Within HSE06 (relaxed in HSE06), substitutional N at the O site in amorphous InGaZnO$_{4}$ (site: O, original bonds: O–Ga 1.89 Å, O–Ga 1.89 Å, O–In 2.20 Å) (remark: a learned potential made the glass; not checked against measurements, and a related check on crystals missed; the RPA puts such levels lower in energy; one site in one model) is found to have an E$_{c}$ − ε(−/+) of 0.68 eV.